FeAg2Cu in P4/mmm; PET-OMat-S (machine-learned potential) (remark: without LO-TO splitting); ω_max(Γ) 204 cm⁻¹
KAlSi in P63/mmc; PET-OMAD-S (machine-learned potential); Voigt–Reuss–Hill shear modulus 26.73 GPa; Hill Young's modulus E_H 63.92 GPa; elastic modulus C11 117.8 GPa; elastic modulus C12 35.38 GPa; elastic modulus C13 3.95 GPa; elastic modulus C33 43.25 GPa